Compound & Space group & Functional & Energy above hull [meV/atom] & Cohesive energy [eV/atom] & Density [g/cm³] & Formation energy with spin-orbit coupling [eV/atom] \\
\hline
Ga₂HfMgO₆ & R3 & DFT (r2SCAN) & 103 & 5.79 & 6.94 & -2.712 \\